With LDA, we obtain for Pca2₁ ZrO₂ with Sc on 3.12% and V on 3.12% of the cation sites (0 GPa, one Zr₃₀ScVO₆₄ quasirandom supercell, spatially uniform +P to −P switching, tetragonal pathway) (remark: the same calculation in r2SCAN+rVV10 missed its lab check; probably an upper bound; real films switch at far lower fields) an intrinsic E_c from the steepest slope of the path (forward) of 9.6 MV/cm and a homogeneous-switching coercive field from the path's steepest slope, backward of 9.9 MV/cm.
Calculations on Zn-Ti co-doped wurtzite AlN with 16.7% Zn and 16.7% Ti on the cation sites ((0001)-oriented film at +2% epitaxial strain, biaxial, one Al₃₂Zn₈Ti₈N₄₈ special quasirandom structure, uniform switching through the hexagonal layered (h-BN-type) phase) with r2SCAN+rVV10 (remark: this method missed its lab check; real films switch at far lower fields) yield an intrinsic E_c from the steepest slope of the path (forward) of 20.0 MV/cm and a homogeneous-switching coercive field from the path's steepest slope, backward of 19.3 MV/cm.